NH2-, OH- and NH-terminated amorphous Si2N2O (1.7, 3.4 and 3.4 per nm², respectively), C atom (in CO; bonded to O, and to N and Si of the surface) of reacted CO (turned into CH2NO (with NH2 from the slab, on Si)), adsorbed at a surface density of 0.85 × 10¹⁴ per cm² by r²SCAN ΔSCF on r²SCAN+rVV10 geometries (remark: not checked against measurements; one small patch, and a learned potential made the glass; the surface is metastable, as it has a lower form; other products may be lower) -> initial-state part of the C 1s shift (relative to C bonded to O in gaseous CO) -0.56 eV
bare Al(111), ordered monolayer of the thiol C4H10S (R-SH → RS* + ½ H2, R = butyl) by rev-vdW-DF2 (remark: not checked against measurements; a thicker slab binds a little more weakly; a small difference, which magnifies errors) -> reaction energy per added molecule (on going from 3.63 to 4.15 per nm², negative if favourable) -1.3 eV, reaction energy per added molecule (on going from 4.15 to 4.84 per nm², negative if favourable) -1.1 eV